DFT results

r2SCAN+rVV10 predicts that an adsorbed zinc cluster of 6 atoms on single-layer MoSe₂ (lowest flat-lying form) has a minimum Zn-Zn interatomic distance in the cluster of 2.53 Å, a shortest distance to a surface Se atom of 2.99 Å, a cluster net charge from Bader analysis of 0.48 e, a Hirshfeld-partitioned net spin moment on the supported cluster of 0.0 Bohr magnetons and an E_adh, frozen free-cluster reference (positive = bound) of 2.00 eV.